First-principles data

Compound, Symmetry, System, Theory, Remark, Isotropic component of the ¹⁷⁷Hf hyperfine tensor [MHz], Axial part (A∥ − A_iso)/2 of the ¹⁷⁷Hf hyperfine tensor [MHz]
monoclinic HfO2, P21/c, "W on Hf's site next to interstitial O, charge +1, spin 1/2, about C1 symmetry, nucleus: Hf with 8 O at 2.02 to 2.48 Å, 2.17 Å from the atom with the most spin", PBEsol on HSE06 geometries, this charge is never the stable one; the isotropic part lacks core polarization, -16.9, -0.51